Simulation summary

amorphous SiO₂ with an areal OH density of 4.1 groups/nm², reaction O-H* + O-VO(OiPr)2* → (O)2VO(OiPr)* + iPrOH (later ligand exchange; following O-H* + VO(OiPr)3 → O-VO(OiPr)2* + iPrOH; the grafted V is bonded to one O of the surface), 1.45 nm² cell by transition-state theory on HSE06-D3(BJ)//r2SCAN+rVV10 (remark: r2SCAN+rVV10 missed its lab check on barriers; one patch of a glass that a learned potential made; the products lie above the transition state) => log10 of the rate constant of crossing the barrier in s⁻¹ (100 °C) 2.6, log10 of the rate constant of crossing the barrier in s⁻¹ (200 °C) 4.6, log10 of the rate constant of crossing the barrier in s⁻¹ (300 °C) 5.9, log10 of the rate constant of crossing the barrier in s⁻¹ (400 °C) 6.8